Computed values

Nb(S2)(P2S6) (Cmce, no. 64), electron transport by HSE06 + spin-orbit coupling => Seebeck coefficient (1e+18 cm⁻³ doping, 600 K) -687 uV/K, Seebeck coefficient (1e+19 cm⁻³ doping, 600 K) -489 uV/K, Seebeck coefficient (1e+20 cm⁻³ doping, 600 K) -292 uV/K, Seebeck coefficient (1e+21 cm⁻³ doping, 600 K) -105 uV/K
ordered SiTe0.5Se1.5 (Cm, no. 8), electron transport by r2SCAN + spin-orbit coupling => Seebeck coefficient (1e+18 cm⁻³ doping, 600 K) -533 uV/K, Seebeck coefficient (1e+19 cm⁻³ doping, 600 K) -336 uV/K, Seebeck coefficient (1e+20 cm⁻³ doping, 600 K) -157 uV/K, Seebeck coefficient (1e+21 cm⁻³ doping, 600 K) -63 uV/K
BiInTa2O8 (P-1, no. 2), positive charge carriers (holes) by HSE06 + spin-orbit coupling (remark: The holes are so heavy that they may hop rather than move in bands, which the calculation assumes) => Seebeck coefficient (1e+18 cm⁻³ doping, 600 K) 785 uV/K, Seebeck coefficient (1e+19 cm⁻³ doping, 600 K) 586 uV/K, Seebeck coefficient (1e+20 cm⁻³ doping, 600 K) 388 uV/K, Seebeck coefficient (1e+21 cm⁻³ doping, 600 K) 187 uV/K
CuSnSbSe3 (P2_1/m, no. 11), electron transport by HSE06 + spin-orbit coupling => Seebeck coefficient (1e+18 cm⁻³ doping, 600 K) -595 uV/K, Seebeck coefficient (1e+19 cm⁻³ doping, 600 K) -441 uV/K, Seebeck coefficient (1e+20 cm⁻³ doping, 600 K) -251 uV/K, Seebeck coefficient (1e+21 cm⁻³ doping, 600 K) -86 uV/K
TaNiB2 (Pnma, no. 62), electron transport by HSE06 + spin-orbit coupling => Seebeck coefficient (1e+18 cm⁻³ doping, 600 K) 8 uV/K, Seebeck coefficient (1e+19 cm⁻³ doping, 600 K) 8 uV/K, Seebeck coefficient (1e+20 cm⁻³ doping, 600 K) 8 uV/K, Seebeck coefficient (1e+21 cm⁻³ doping, 600 K) 5 uV/K
silica (Ibam, no. 72), positive charge carriers (holes) by HSE06 + spin-orbit coupling => Seebeck coefficient (1e+18 cm⁻³ doping, 600 K) 832 uV/K, Seebeck coefficient (1e+19 cm⁻³ doping, 600 K) 633 uV/K, Seebeck coefficient (1e+20 cm⁻³ doping, 600 K) 435 uV/K, Seebeck coefficient (1e+21 cm⁻³ doping, 600 K) 236 uV/K
Sr4AsNTe (Cmcm), holes by HSE06 + spin-orbit coupling => Seebeck coefficient (1e+18 cm⁻³ doping, 600 K) 582 uV/K, Seebeck coefficient (1e+19 cm⁻³ doping, 600 K) 386 uV/K, Seebeck coefficient (1e+20 cm⁻³ doping, 600 K) 205 uV/K, Seebeck coefficient (1e+21 cm⁻³ doping, 600 K) 73 uV/K
SrZnHf2N4 (Cmcm, no. 63), positive charge carriers (holes) by r2SCAN + spin-orbit coupling (remark: The undoped crystal's own electrons and holes change the coefficient by 10 μV/K or more up to 10¹⁸ per cm³ at 900 K, and the second set's often at heavier doping and lower temperature too. Those values hang on the gap, and on giving electrons and holes the same relaxation time. r2SCAN usually makes a gap too narrow. HSE06 gives these bands a gap of 1.57 eV) => Seebeck coefficient (1e+18 cm⁻³ doping, 600 K) 683 uV/K, Seebeck coefficient (1e+19 cm⁻³ doping, 600 K) 486 uV/K, Seebeck coefficient (1e+20 cm⁻³ doping, 600 K) 303 uV/K, Seebeck coefficient (1e+21 cm⁻³ doping, 600 K) 146 uV/K
ordered Mg0.25Zn0.75O (Cm, no. 8), electron transport by HSE06 + spin-orbit coupling => Seebeck coefficient (1e+18 cm⁻³ doping, 600 K) -422 uV/K, Seebeck coefficient (1e+19 cm⁻³ doping, 600 K) -230 uV/K, Seebeck coefficient (1e+20 cm⁻³ doping, 600 K) -80 uV/K
RbCu2Br3 (Cmcm, no. 63), positive charge carriers (holes) by r2SCAN + spin-orbit coupling (remark: The holes are so heavy that they may hop rather than move in bands, which the calculation assumes) => Seebeck coefficient (1e+18 cm⁻³ doping, 600 K) 833 uV/K, Seebeck coefficient (1e+19 cm⁻³ doping, 600 K) 634 uV/K, Seebeck coefficient (1e+20 cm⁻³ doping, 600 K) 436 uV/K, Seebeck coefficient (1e+21 cm⁻³ doping, 600 K) 239 uV/K
tritin tetroxide (P2_1/c, no. 14), positive charge carriers (holes) by r2SCAN + spin-orbit coupling => Seebeck coefficient (1e+18 cm⁻³ doping, 600 K) 740 uV/K, Seebeck coefficient (1e+19 cm⁻³ doping, 600 K) 542 uV/K, Seebeck coefficient (1e+20 cm⁻³ doping, 600 K) 343 uV/K, Seebeck coefficient (1e+21 cm⁻³ doping, 600 K) 148 uV/K
Zr3Pd4Bi2Sb2 (I-42m), holes by r2SCAN + spin-orbit coupling (remark: The undoped crystal's own electrons and holes change the coefficient by 10 μV/K or more up to 10¹⁸ per cm³ at 600 K and up to 10¹⁹ at 900 K, and the second set's often at heavier doping and lower temperature too. Those values, of which some even have their sign reversed, hang on the gap, and on giving electrons and holes the same relaxation time. HSE06 gives these bands a gap of 0.78 eV) => Seebeck coefficient (1e+18 cm⁻³ doping, 600 K) 611 uV/K, Seebeck coefficient (1e+19 cm⁻³ doping, 600 K) 494 uV/K, Seebeck coefficient (1e+20 cm⁻³ doping, 600 K) 300 uV/K, Seebeck coefficient (1e+21 cm⁻³ doping, 600 K) 126 uV/K
LuMoO4Cl (P-1, no. 2), positive charge carriers (holes) by r2SCAN + spin-orbit coupling => Seebeck coefficient (1e+18 cm⁻³ doping, 600 K) 751 uV/K, Seebeck coefficient (1e+19 cm⁻³ doping, 600 K) 553 uV/K, Seebeck coefficient (1e+20 cm⁻³ doping, 600 K) 354 uV/K, Seebeck coefficient (1e+21 cm⁻³ doping, 600 K) 148 uV/K
AsSeS (C2/m, no. 12), positive charge carriers (holes) by HSE06 + spin-orbit coupling => Seebeck coefficient (1e+18 cm⁻³ doping, 600 K) 679 uV/K, Seebeck coefficient (1e+19 cm⁻³ doping, 600 K) 509 uV/K, Seebeck coefficient (1e+20 cm⁻³ doping, 600 K) 314 uV/K, Seebeck coefficient (1e+21 cm⁻³ doping, 600 K) 137 uV/K
MgTa2S4 (Imm2, no. 44), positive charge carriers (holes) by HSE06 + spin-orbit coupling => Seebeck coefficient (1e+18 cm⁻³ doping, 600 K) 306 uV/K, Seebeck coefficient (1e+19 cm⁻³ doping, 600 K) 318 uV/K, Seebeck coefficient (1e+20 cm⁻³ doping, 600 K) 151 uV/K, Seebeck coefficient (1e+21 cm⁻³ doping, 600 K) 57 uV/K
ThAu2Si2 (I4/mmm), electrons by r2SCAN + spin-orbit coupling (remark: The undoped crystal's own electrons and holes change the coefficient by 10 μV/K or more up to 10²¹ per cm³ at 300 K, up to 10²¹ at 600 K and up to 10²¹ at 900 K, and the second set's often at heavier doping and lower temperature too. Those values, of which some even have their sign reversed, hang on the overlap, and on giving electrons and holes the same relaxation time. r2SCAN can close a real gap) => Seebeck coefficient (1e+18 cm⁻³ doping, 600 K) 4 uV/K, Seebeck coefficient (1e+19 cm⁻³ doping, 600 K) 4 uV/K, Seebeck coefficient (1e+20 cm⁻³ doping, 600 K) 4 uV/K, Seebeck coefficient (1e+21 cm⁻³ doping, 600 K) 6 uV/K
Ga2Se2S (Cc), holes by r2SCAN + spin-orbit coupling => Seebeck coefficient (1e+18 cm⁻³ doping, 600 K) 686 uV/K, Seebeck coefficient (1e+19 cm⁻³ doping, 600 K) 488 uV/K, Seebeck coefficient (1e+20 cm⁻³ doping, 600 K) 293 uV/K, Seebeck coefficient (1e+21 cm⁻³ doping, 600 K) 121 uV/K
pyrochlore-type scandium disilicate, positive charge carriers (holes) by HSE06 + spin-orbit coupling => Seebeck coefficient (1e+18 cm⁻³ doping, 600 K) 822 uV/K, Seebeck coefficient (1e+19 cm⁻³ doping, 600 K) 624 uV/K, Seebeck coefficient (1e+20 cm⁻³ doping, 600 K) 426 uV/K, Seebeck coefficient (1e+21 cm⁻³ doping, 600 K) 228 uV/K
platinum diselenide (R-3m, no. 166), electron transport by HSE06 + spin-orbit coupling => Seebeck coefficient (1e+18 cm⁻³ doping, 600 K) -366 uV/K, Seebeck coefficient (1e+19 cm⁻³ doping, 600 K) -453 uV/K, Seebeck coefficient (1e+20 cm⁻³ doping, 600 K) -273 uV/K, Seebeck coefficient (1e+21 cm⁻³ doping, 600 K) -114 uV/K
CsNbN2 (Fd-3m), electrons by HSE06 + spin-orbit coupling => Seebeck coefficient (1e+18 cm⁻³ doping, 600 K) -540 uV/K, Seebeck coefficient (1e+19 cm⁻³ doping, 600 K) -344 uV/K, Seebeck coefficient (1e+20 cm⁻³ doping, 600 K) -166 uV/K, Seebeck coefficient (1e+21 cm⁻³ doping, 600 K) -75 uV/K
Ti2Ni2AlSb (I-42d), electrons by r2SCAN + spin-orbit coupling (remark: The undoped crystal's own electrons and holes change the coefficient by 10 μV/K or more up to 10¹⁸ per cm³ at 600 K and up to 10¹⁹ at 900 K, and the second set's often at heavier doping and lower temperature too. Those values hang on the gap, and on giving electrons and holes the same relaxation time. HSE06 gives these bands a gap of 0.79 eV) => Seebeck coefficient (1e+18 cm⁻³ doping, 600 K) -508 uV/K, Seebeck coefficient (1e+19 cm⁻³ doping, 600 K) -484 uV/K, Seebeck coefficient (1e+20 cm⁻³ doping, 600 K) -292 uV/K, Seebeck coefficient (1e+21 cm⁻³ doping, 600 K) -118 uV/K
Cu2ZnGeSe2S2 (Pmn21), holes by r2SCAN + spin-orbit coupling (remark: The undoped crystal's own electrons and holes change the coefficient by 10 μV/K or more up to 10¹⁸ per cm³ at 600 K and up to 10¹⁹ at 900 K, and the second set's often at heavier doping and lower temperature too. Those values, of which some even have their sign reversed, hang on the gap, and on giving electrons and holes the same relaxation time. r2SCAN usually makes a gap too narrow. HSE06 gives these bands a gap of 1.45 eV) => Seebeck coefficient (1e+18 cm⁻³ doping, 600 K) 569 uV/K, Seebeck coefficient (1e+19 cm⁻³ doping, 600 K) 388 uV/K, Seebeck coefficient (1e+20 cm⁻³ doping, 600 K) 208 uV/K, Seebeck coefficient (1e+21 cm⁻³ doping, 600 K) 100 uV/K
Sr3SbBO3 (P63/mmc), holes by HSE06 + spin-orbit coupling => Seebeck coefficient (1e+18 cm⁻³ doping, 600 K) 714 uV/K, Seebeck coefficient (1e+19 cm⁻³ doping, 600 K) 517 uV/K, Seebeck coefficient (1e+20 cm⁻³ doping, 600 K) 327 uV/K, Seebeck coefficient (1e+21 cm⁻³ doping, 600 K) 170 uV/K
BaLaAuTe2Se (Cmcm, no. 63), electron transport by r2SCAN + spin-orbit coupling (remark: The undoped crystal's own electrons and holes change the coefficient by 10 μV/K or more up to 10¹⁸ per cm³ at 900 K, and the second set's often at heavier doping and lower temperature too. Those values hang on the gap, and on giving electrons and holes the same relaxation time. r2SCAN usually makes a gap too narrow. HSE06 gives these bands a gap of 1.31 eV) => Seebeck coefficient (1e+18 cm⁻³ doping, 600 K) -571 uV/K, Seebeck coefficient (1e+19 cm⁻³ doping, 600 K) -374 uV/K, Seebeck coefficient (1e+20 cm⁻³ doping, 600 K) -190 uV/K, Seebeck coefficient (1e+21 cm⁻³ doping, 600 K) -65 uV/K